Ni2Ge2STe3 in R3m / HSE06 / mean atomic volume 23.0 A^3/atom
AgAu2InSb2 in P-4m2 / PET-OMat-S (machine-learned potential) / mean atomic volume 24.7 A^3/atom